PET-MAD-S 1.6 (machine-learned potential) gives NbTiCSi (No. 160) an atomic volume of 13 Å³/atom.